U2PN2 (I4/mmm) by PBEsol+SOC (remark: doubtful) -> net moment 0.27 μB/atom
Gd2Au2Sn (P4/mbm), Sb substituting for Sn, 1 in 6 by r2SCAN meta-GGA -> density of states within about 0.4 eV of the Fermi level 0.478 states/eV per atom, spin polarisation near the Fermi level -3.49 %, net spin moment of the cell 86.91 μB, largest spin moment on one atom 7.120 μB